According to HSE06, Ca9TeSe2C9 (P-62m) (remark: doubtful: it includes the strain energy of another functional's geometry) has a ΔH_mix relative to Ca3SeC3 (P-6m2) and Ca3TeC3 (P-6m2) of 2.236 meV/atom.